First-principles data

When one Re atom on free-standing monolayer h-BN with a V_B + 3 O complex (single B vacancy, 3 rim atoms replaced by O) is calculated with r2SCAN+rVV10 (remark: this method missed its lab check; a second code binds it more weakly), the binding energy (at its deepest site, against the free atom, positive if bound) is 0.55 eV.
We ran rev-vdW-DF2 on r2SCAN+rVV10 geometries on one Al atom on a substrate-free 1H-MoTe2 single layer with an isolated Te vacancy in the upper atomic plane of Te (remark: the same calculation in r2SCAN+rVV10 missed its lab check) and found that its binding energy (at its deepest site, against the free atom, positive if bound) is 3.67 eV, its energy relative to the free atom (at the transition state for passing through) is -0.48 eV, its energy relative to an adatom on the pristine sheet (at its deepest site) is -2.34 eV and its energy relative to an adatom on the pristine sheet (at the transition state for passing through) is 0.85 eV.
When Y single atom + V_S(top) + V_S(bottom), same column, in free-standing 1H-WS2 monolayer is calculated with r2SCAN+rVV10 (remark: this method missed its lab check), the binding energy (at its deepest site, against the free atom, positive if bound) is 4.94 eV, the energy relative to the free atom (at the transition state for passing through) is 1.10 eV, the energy relative to bulk Y (at its deepest site) is -0.61 eV, the energy relative to bulk Y (at the transition state for passing through) is 5.43 eV, the energy relative to an adatom on the pristine sheet (at its deepest site) is -2.97 eV and the energy relative to an adatom on the pristine sheet (at the transition state for passing through) is 3.08 eV.
When one Al atom on free-standing monolayer 1H-MoS2 with one S vacancy in the upper face, at 4% biaxial tension is calculated with RPBE on r2SCAN+rVV10 geometries (remark: the same calculation in r2SCAN+rVV10 missed its lab check), the binding energy (at its deepest site, against the free atom, positive if bound) is 2.70 eV, the energy relative to the free atom (at the transition state for passing through) is -0.11 eV, the energy relative to an adatom on the pristine sheet (at its deepest site) is -1.12 eV and the energy relative to an adatom on the pristine sheet (at the transition state for passing through) is 1.48 eV.
We ran HSE06+rVV10 on r2SCAN+rVV10 geometries on one hafnium atom on an unsupported InSe monolayer with one selenium vacancy on the upper side (remark: the same calculation in r2SCAN+rVV10 missed its lab check; the atom pulls one of the sheet's from its place; a lower state that displaces an atom of the sheet isn't counted) and found that its binding energy (at its deepest site, against the free atom, positive if bound) is 5.60 eV and its energy relative to an adatom on the pristine sheet (at its deepest site) is -1.08 eV.
We ran rev-vdW-DF2 on r2SCAN+rVV10 geometries on one Pt atom on free-standing monolayer GaS with one S vacancy in the upper face (remark: the same calculation in r2SCAN+rVV10 missed its lab check) and found that its binding energy (at its deepest site, against the free atom, positive if bound) is 6.89 eV and its energy relative to an adatom on the pristine sheet (at its deepest site) is -3.36 eV.
We ran rev-vdW-DF2 on one Nb atom on free-standing monolayer 1H-NbS2 with two S vacancies, one in each face and as close as they can be (remark: the same calculation in r2SCAN+rVV10 missed its lab check; a lower state that displaces an atom of the sheet isn't counted) and found that its binding energy (at its deepest site, against the free atom, positive if bound) is 7.02 eV, its energy relative to bulk Nb (at its deepest site) is 0.32 eV and its energy relative to an adatom on the pristine sheet (at its deepest site) is 0.40 eV.
We ran RPBE on r2SCAN+rVV10 geometries on single Bi atom on freestanding monolayer 1H-MoS2 with one Mo and three adjacent S atoms removed from the upper face (remark: the same calculation in r2SCAN+rVV10 missed its lab check) and found that its binding energy (at its deepest site, against the free atom, positive if bound) is 1.62 eV, its energy relative to the free atom (at the transition state for passing through) is -0.13 eV, its energy relative to an adatom on the pristine sheet (at its deepest site) is -1.67 eV and its energy relative to an adatom on the pristine sheet (at the transition state for passing through) is -0.18 eV.
We ran r2SCAN+rVV10 on single Ir atom on suspended pristine single-layer 1H-WSe2, 2% biaxial tension applied (remark: this method missed its lab check) and found that its binding energy (at its deepest site, against the free atom, positive if bound) is 3.58 eV and its energy relative to bulk Ir (at its deepest site) is 4.00 eV.
We ran r2SCAN+rVV10 on one Ru atom on free-standing monolayer 1H-MoS2 with one Mo vacancy (remark: this method missed its lab check) and found that its binding energy (at its deepest site, against the free atom, positive if bound) is 11.20 eV, its energy relative to the free atom (at the transition state for passing through) is -5.89 eV, its energy relative to bulk Ru (at its deepest site) is -4.53 eV, its energy relative to bulk Ru (at the transition state for passing through) is 0.78 eV, its energy relative to an adatom on the pristine sheet (at its deepest site) is -8.35 eV and its energy relative to an adatom on the pristine sheet (at the transition state for passing through) is -3.04 eV.
When single Ru atom on freestanding 1T-HfSe2 monolayer with one Se vacancy in the top Se layer is calculated with HSE06+rVV10 on r2SCAN+rVV10 geometries (remark: the same calculation in r2SCAN+rVV10 missed its lab check; may not be converged), the binding energy (at its deepest site, against the free atom, positive if bound) is 5.14 eV, the energy relative to the free atom (at the transition state for passing through) is -3.85 eV, the energy relative to an adatom on the pristine sheet (at its deepest site) is -1.04 eV and the energy relative to an adatom on the pristine sheet (at the transition state for passing through) is 0.24 eV.
We ran r2SCAN+rVV10 on single Na atom on suspended pristine single-layer 1H-MoS2, 6% biaxial tension applied (remark: this method missed its lab check) and found that its binding energy (at its deepest site, against the free atom, positive if bound) is 2.42 eV, its energy relative to the free atom (at the transition state for passing through) is 1.95 eV, its energy relative to bulk Na (at its deepest site) is -1.29 eV and its energy relative to bulk Na (at the transition state for passing through) is 3.08 eV.